{"formula": "chromium hafnium tungsten carbide (Cr2Hf2WC5)", "sg": "R-3m", "case": "vanadium atom occupying a W lattice site, 1 in 4", "xc": "r2SCAN meta-GGA", "lattice parameter along the a axis [Å]": 3.140, "c [Å]": 37.21, "avg. dopant–NN distance (6 neighbors) [Å]": 2.148, "change in average atomic volume [%]": -0.812}
{"formula": "iridium silicide (Ir3Si)", "sg": "I4/mcm", "case": "Mo(Ir) defect (12-fold site), 1 in 24", "xc": "r2SCAN meta-GGA", "lattice parameter along the a axis [Å]": 5.267, "c [Å]": 7.953, "avg. dopant–NN distance (12 neighbors) [Å]": 2.735, "change in average atomic volume [%]": 0.563}
{"formula": "Ti3Nb2Ru5 intermetallic", "sg": "P-1", "case": "Zr(Nb) defect, 1 in 6", "xc": "r2SCAN meta-GGA", "lattice parameter along the a axis [Å]": 3.096, "unit-cell edge length b [Å]": 6.950, "c [Å]": 6.996, "avg. dopant–NN distance (14 neighbors) [Å]": 2.914, "change in average atomic volume [%]": 0.727}
{"formula": "strontium bismuth oxide (Sr3BiO6)", "sg": "R-3", "case": "Fe(Bi) defect, 1 in 4", "xc": "r2SCAN meta-GGA", "lattice parameter along the a axis [Å]": 6.061, "c [Å]": 14.89, "avg. dopant–NN distance (6 neighbors) [Å]": 1.829, "change in average atomic volume [%]": -3.914}